crystal	symmetry	case	method	Voigt–Reuss–Hill shear modulus [GPa]	aggregate Young's modulus Y (VRH) [GPa]	stiffness matrix element C11 [GPa]	stiffness matrix element C12 [GPa]	stiffness matrix element C44 [GPa]	Poisson's ratio (Voigt–Reuss–Hill average)
Cs2NaYF6	Fm-3m, #225	in the Cs2NaBiF6 lattice	PET-OMat-S (machine-learned potential)	12.85	32.65	34.77	18.16	17.22	0.270